Computed values

At the r2SCAN+rVV10 level, orthorhombic Hf$_{2}$B$_{3}$ (Cmcm, No. 63) (partner: Cu(001)) shows a DFT (r2SCAN+rVV10) work of adhesion to the copper (001) surface of 3.34 J m⁻², a r2SCAN+rVV10 wetting ratio with Cu(001) of 0.82 and a r2SCAN+rVV10 interfacial energy with Cu(001) of 1.22 J m⁻².